First-principles data

According to r2SCAN+rVV10, tantalum niobium telluride (TaNb₂Te₄) (P2₁/m) has an ω_p,max of 2.88 eV and a plasma frequency anisotropy ω_p,max/ω_p,mid of 4.1.